SrV3O8 (space group C2/c), temperature: 300; r²SCAN+U; share of the heat-carrying phonons' scattering that is by four-phonon collisions at 300 K by the Boltzmann equation in r2SCAN+U: 9.0 %; free path beyond which half of the heat is carried at 300 K by the Boltzmann equation in r2SCAN+U: 19.0 nm
Na2Ni3O5 (space group P-1), temperature: 300; r²SCAN+U; share of the heat-carrying phonons' scattering that is by four-phonon collisions at 300 K by the Boltzmann equation in r2SCAN+U: 16.9 %; free path beyond which half of the heat is carried at 300 K by the Boltzmann equation in r2SCAN+U: 15.8 nm
perovskite dysprosium orthochromite, temperature: 300, grain: 50; r²SCAN+U; share of the heat-carrying phonons' scattering that is by four-phonon collisions at 300 K by the Boltzmann equation in r2SCAN+U: 6.7 %; free path beyond which half of the heat is carried at 300 K by the Boltzmann equation in r2SCAN+U: 93.7 nm; share of the lattice thermal conductivity in r2SCAN+U at 300 K that is left in grains of 50 nm: 42.7 %
LaMoO3 (space group Pnma), temperature: 300; r²SCAN+U; share of the heat-carrying phonons' scattering that is by four-phonon collisions at 300 K by the Boltzmann equation in r2SCAN+U: 8.0 %; free path beyond which half of the heat is carried at 300 K by the Boltzmann equation in r2SCAN+U: 44.5 nm
gallium antimonate (space group Cmmm); r²SCAN+U; share of the heat-carrying phonons' scattering that is by four-phonon collisions at 300 K by the Boltzmann equation in r2SCAN+U: 4.0 %
Ca2V3O8 (space group C2/m); r²SCAN+U+rVV10; share of the heat-carrying phonons' scattering that is by four-phonon collisions at 300 K by the Boltzmann equation in r2SCAN+U: 4.7 %; free path beyond which half of the heat is carried at 300 K by the Boltzmann equation in r2SCAN+U: 35.6 nm; share of the lattice thermal conductivity in r2SCAN+U with dispersion forces at 300 K that is left in grains of 50 nm: 59.4 %
BaCu2O2 (space group I41/amd); r²SCAN+U; share of the heat-carrying phonons' scattering that is by four-phonon collisions at 300 K by the Boltzmann equation in r2SCAN+U: 18.1 %; rise in the lattice thermal conductivity in r2SCAN+U at 300 K with one isotope of each element: 0.5 %
B-site ordered inverse spinel NFO (space group P4122), temperature: 300; r²SCAN+U; share of the heat-carrying phonons' scattering that is by four-phonon collisions at 300 K by the Boltzmann equation in r2SCAN+U: 3.4 %; free path beyond which half of the heat is carried at 300 K by the Boltzmann equation in r2SCAN+U: 229.4 nm
Rb2VO3 (space group Cmce), temperature: 300; r²SCAN+U; share of the heat-carrying phonons' scattering that is by four-phonon collisions at 300 K by the Boltzmann equation in r2SCAN+U: 16.8 %; free path beyond which half of the heat is carried at 300 K by the Boltzmann equation in r2SCAN+U: 15.8 nm
Zn3In2Te6 (space group R3); r²SCAN+U; share of the heat-carrying phonons' scattering that is by four-phonon collisions at 300 K by the Boltzmann equation in r2SCAN+U: 9.5 %; rise in the lattice thermal conductivity in r2SCAN+U at 300 K with one isotope of each element: 1.0 %
CuMg30MnO32 (space group P4/mmm), temperature: 300; r²SCAN+U; share of the heat-carrying phonons' scattering that is by four-phonon collisions at 300 K by the Boltzmann equation in r2SCAN+U: 7.1 %; free path beyond which half of the heat is carried at 300 K by the Boltzmann equation in r2SCAN+U: 363.1 nm
Ra4Ag2O7 (space group P21/c); r²SCAN+U; share of the heat-carrying phonons' scattering that is by four-phonon collisions at 300 K by the Boltzmann equation in r2SCAN+U: 10.0 %
Mn2VO5 (space group Pnma), temperature: 300; r²SCAN+U; share of the heat-carrying phonons' scattering that is by four-phonon collisions at 300 K by the Boltzmann equation in r2SCAN+U: 14.2 %; free path beyond which half of the heat is carried at 300 K by the Boltzmann equation in r2SCAN+U: 14.5 nm
zinc-blende CoO (space group F-43m); r²SCAN+U+rVV10; share of the heat-carrying phonons' scattering that is by four-phonon collisions at 300 K by the Boltzmann equation in r2SCAN+U: 20.5 %; free path beyond which half of the heat is carried at 300 K by the Boltzmann equation in r2SCAN+U: 127.0 nm; rise in the lattice thermal conductivity in r2SCAN+U with dispersion forces at 300 K with one isotope of each element: 0.07 %
Ca2TaMoO6 (space group P21/c), temperature: 300; r²SCAN+U; share of the heat-carrying phonons' scattering that is by four-phonon collisions at 300 K by the Boltzmann equation in r2SCAN+U: 7.5 %; free path beyond which half of the heat is carried at 300 K by the Boltzmann equation in r2SCAN+U: 38.9 nm; rise in the lattice thermal conductivity in r2SCAN+U at 300 K with one isotope of each element: 0.44 %
Cr4SnS8 (space group F-43m), temperature: 300; r²SCAN+U; share of the heat-carrying phonons' scattering that is by four-phonon collisions at 300 K by the Boltzmann equation in r2SCAN+U: 3.0 %; free path beyond which half of the heat is carried at 300 K by the Boltzmann equation in r2SCAN+U: 149.2 nm
MgNi2F6 (space group P42/mnm), temperature: 300, grain: 20; r²SCAN+U; share of the heat-carrying phonons' scattering that is by four-phonon collisions at 300 K by the Boltzmann equation in r2SCAN+U: 7.3 %; free path beyond which half of the heat is carried at 300 K by the Boltzmann equation in r2SCAN+U: 29.4 nm
NiGeO3 (space group R-3), temperature: 300; r²SCAN+U; share of the heat-carrying phonons' scattering that is by four-phonon collisions at 300 K by the Boltzmann equation in r2SCAN+U: 3.0 %; free path beyond which half of the heat is carried at 300 K by the Boltzmann equation in r2SCAN+U: 73.4 nm
La2MgNiO6 (space group R-3); r²SCAN+U; share of the heat-carrying phonons' scattering that is by four-phonon collisions at 300 K by the Boltzmann equation in r2SCAN+U: 15.3 %
Mg2VO3 (space group Immm), temperature: 300; r²SCAN+U; share of the heat-carrying phonons' scattering that is by four-phonon collisions at 300 K by the Boltzmann equation in r2SCAN+U: 6.5 %; free path beyond which half of the heat is carried at 300 K by the Boltzmann equation in r2SCAN+U: 54.1 nm
LN-type zinc metatitanate; r²SCAN+U; share of the heat-carrying phonons' scattering that is by four-phonon collisions at 300 K by the Boltzmann equation in r2SCAN+U: 10.9 %
Zn2Ni3O8 (space group C2/m); r²SCAN+U; share of the heat-carrying phonons' scattering that is by four-phonon collisions at 300 K by the Boltzmann equation in r2SCAN+U: 6.1 %
GeV3O9 (space group P4/ncc), temperature: 300; r²SCAN+U; share of the heat-carrying phonons' scattering that is by four-phonon collisions at 300 K by the Boltzmann equation in r2SCAN+U: 27.5 %; free path beyond which half of the heat is carried at 300 K by the Boltzmann equation in r2SCAN+U: 17.0 nm
ilmenite-type CuVO3 (space group R-3); r²SCAN+U; share of the heat-carrying phonons' scattering that is by four-phonon collisions at 300 K by the Boltzmann equation in r2SCAN+U: 19.8 %; rise in the lattice thermal conductivity in r2SCAN+U at 300 K with one isotope of each element: 0.2 %